Q: What does r2SCAN-D4/SMD//B3LYP-D4 with no outer waters and a literature proton hydration energy give for the deprotonation of [Sc(H2PO4)(H2O)5]²⁺ in water to give [Sc(HPO4)(H2O)5]⁺ and H⁺ (ligand, in any protonation state: phosphate) (remark: the same calculation in ωB97M-V/SMD missed its lab check; the method's mean absolute error on like measurements is 4.0 log units)?
A: The pK_a at 25 °C is 0.1.

Q: What does rev-vdW-DF2 give for the dissociation of adsorbed Al(C2H5)3 into adsorbed Al(C2H5)2 and C2H5 on the Al/Ir-terminated IrAl(110) surface bearing 6.8 Cl atoms per nm² (slab cell with a surface area of 1.02 nm²) (remark: this method missed its lab check on clean surfaces' barriers; any barrier to entering the layer is left out; the saddle is mainly another motion than the bond's breaking)?
A: The transition-state energy relative to the gas-phase reactant is -0.99 eV.

Task: estimate the HISS result for an O vacancy with added H near the interface of amorphous SiO2 on monolayer MoS2 (a-SiO2 side of interface 1, d = 1.8 Å) (remark: one site in one model; one charge is only metastable; the passivant doesn't stay bonded at the defect; includes a wider rearrangement of the stack; an unsure charge correction; the same calculation in HSE06 missed its lab check).
Answer: (+3/+1) charge transition level above the VBM of monolayer MoS2 -0.76 eV

Q: What does GGA-PBEsol give for a (100)-oriented anatase TiO2/SnO2 superlattice (2 and 1 cation planes in turn, stress-free, space group Imma, the ideal anatase cell's axes) (remark: the same calculation in r2SCAN+rVV10 missed its lab check)?
A: The frequency of the a-polarised soft phonon is 153 cm-1, the soft phonon frequency for polarization along b is 79 cm-1, the soft-mode frequency along the c axis is 304 cm-1, the relative weight of the soft mode in the phonon part of the permittivity (E ∥ a) is 0.20, the fractional soft-mode contribution to ε_ion along b is 0.18 and the proportion of the ionic dielectric response along c arising from the soft phonon is 0.51.

Q: What does HSE06 give for interstitial O near the interface of SiO2 on 4H-SiC(11-20) (1.7 Å into the 4H-SiC from interface 2, bonded to 3 Si at charge +2, bonded to 1 C + 1 Si at charge -2) (remark: one site in one model; the defect moves or rebonds away from this site)?
A: The total spin magnetic moment (q = +1) is 1 μB, the O–Si bond length, the shortest bond of the O atom, in charge state +1 is 1.809 angstrom, the q_IAO(O), charge state +1 is -0.78 e and the largest Hirshfeld atomic magnetic moment, on C, in charge state +1 is 0.39 μB.

Task: estimate the rev-vdW-DF2 result for the reaction HiPr-amd* → iPr-amd* + H* on Ni/Si-terminated NiSi(010) (axes b < a < c) (HiPr-amd: N,N'-diisopropylacetamidine, iPr-amd: N,N'-diisopropylacetamidinate) (remark: not checked against measurements).
Answer: ΔE of reaction with adsorbates at infinite separation -0.37 eV

Q: What does DD-PBE0 on HSE06 geometries give for F on O's site next to F on O's site in ZrSiO4 (space group I41/amd) (charge +1, spin 1/2, about C2 symmetry, nucleus: F with 1 Si at 1.66 Å and 2 Zr at 2.32 to 2.51 Å, part of the defect, 2.32 Å from the atom with the most spin, mean of 2 alike) (remark: this charge is never the stable one)?
A: The isotropic ¹⁹F hyperfine coupling constant is 13.9 MHz, the ¹⁹F dipolar hyperfine coupling T (A∥ = A_iso + 2T) is 13.8 MHz and the Voronoi spin population of the atom is 0.039 electrons.

Q: What does HSE06 ΔSCF on r2SCAN geometries give for an O atom (neighbours Ga at 1.84 Å (which has 4 O), Ga at 1.87 Å (4 O), Zn at 2.06 Å (2 O); 3.32 Å from the defect) at an O vacancy (charge 0; the missing O was bonded to 2 Ga and 2 Zn; nearest metals Zn at 1.6 Å, Zn at 1.6 Å, Ga at 1.9 Å, Ga at 2.5 Å and Ga at 3.5 Å) in amorphous Ga-Zn-O with Ga:Zn = 2:1 (remark: not checked against measurements; a learned potential made the glass)?
A: The O 1s core-level shift (CLS) from the mean O binding energy in the pristine film is 0.32 eV.

Q: What does r2SCAN+rVV10 give for the reaction Mn* + PF3(g) → Mn(PF3)* at a top Mn atom (originally bonded to 5 Cl) on MnCl2(10-14) (1.58 nm² cell) (remark: not checked against measurements)?
A: The reaction energy of the ligand's uptake is -0.47 eV.

Task: estimate the RPBE//r2SCAN+rVV10 result for the etch step *RuO3 + *O → RuO4(g) (the Ru is an adatom, and takes O from the terrace) on Ru(0001) + 1.0 O nm⁻² (terrace) (1.01 nm² slab cell) (remark: not checked against measurements; a higher saddle may lie on the way; the saddle may be that of another motion).
Answer: kinetic barrier 1.19 eV

Task: estimate the r2SCAN with a full core hole result for an O atom (of a hydroxyl; neighbours Ga at 1.91 Å (which has 4 O), Ga at 1.97 Å (5 O); H at 0.999 Å; 1.0 Å from the defect) at interstitial H (charge +1; as a hydroxyl; nearest metals Ga at 2.3 Å, Ga at 2.4 Å, Ga at 2.5 Å, In at 3.1 Å and In at 3.2 Å) in amorphous In-Ga oxide (In:Ga = 1:5) (1 eV broadening, energy scale calibrated to ZnO's measured peak) (remark: not checked against measurements; a learned potential made the glass).
Answer: O K-edge σ_abs at peak 1 of 2 0.97 Mb and absolute height of the 2nd of 2 peaks in the oxygen K-edge absorption spectrum 1.77 Mb

Q: What does CCSD(T)//ωB97X-D3(BJ) give for the ligand-exchange pathway from SnCl4 + SiH(CH3)3 to SnHCl3 + SiCl(CH3)3 in the gas phase (remark: not checked against measurements; its basis overbinds saddles with such heavy atoms, so the barrier is probably too low)?
A: The activation enthalpy at 298 K relative to the separated reactants on the singlet surface is 114.9 kJ/mol.

Q: What does r²SCAN give for Y on Ca's site next to interstitial H in CaF2 (space group Fm-3m) (charge 0) (remark: such values missed their lab check, which had only other elements)?
A: The initial-state F 1s BE shift vs. the perfect crystal (avg. of 4 atoms, 2.0 Å from defect center) is 0.43 eV, the initial-state Ca 2p BE shift vs. the perfect crystal (avg. of 2 atoms, 3.0 Å from defect center) is 0.15 eV, the initial-state F 1s BE shift vs. the perfect crystal (avg. of 4 atoms, 3.2 Å from defect center) is 0.20 eV and the initial-state F 1s BE shift vs. the perfect crystal (avg. of 4 atoms, 3.4 Å from defect center) is -0.01 eV.

Q: What does PBE0-D3(BJ)/SMD//B3LYP-D4 give for the aqueous cleavage of the Sc-N bond of Sc(OH)F(H2O)-NHSc(OH)2(H2O) (a cluster model of ScN) by HCl (3 further explicit waters, etchant at 1 mol/L, its parts already together, a path on which the metal first binds the new group) (remark: this method missed its lab check; the change with temperature is unreliable; the metal has fewer neighbors than in many solids, so may react far more easily than its film; the metal may hold too few waters; ωB97M-V's barriers on metals are below measured ones; forms with a further bridge, which can be much lower, were left out)?
A: The log₁₀(k_TST/s⁻¹) per bond (80 °C, [preassociated etchant] = 1 M) is 5.9.

Q: What does r2SCAN on HSE06 geometries give for Sc_Zr–V_O in m-zirconium(IV) oxide (charge 0, spin 1/2, on the O site with 3 Zr at a mean 2.09 Å, about C1 symmetry, nucleus: Zr with 6 O at 2.04 to 2.26 Å, 3.45 Å from the atom with the most spin)?
A: The Voronoi spin population of the atom is 0.229 electrons.

Q: What does r2SCAN molecular dynamics give for the recoil ejection of Ti from the surface of (100) surface of TiN, initially bare, where 8.4 N per nm² are each replaced by 2 O (outward normal impulse on the titanium atom, bound to the surface via 4 oxygen neighbors and recessed 0.61 Å from the highest atom, recoil energy 15.6 eV, one trajectory in a 0.71 nm² cell at 0 K)?
A: The local magnetic moment in the atomic spheres of the Ti at 64.12 fs is 2.21 μB, the local magnetic moment in the atomic spheres of the Ti at 80.74 fs is 2.28 μB, the local magnetic moment in the atomic spheres of the Ti at 97.58 fs is 2.36 μB, the local magnetic moment in the atomic spheres of the Ti at 120.04 fs is 2.38 μB, the local magnetic moment in the atomic spheres of the Ti at 142.49 fs is 2.42 μB and the local magnetic moment in the atomic spheres of the Ti at 167.75 fs is 2.46 μB.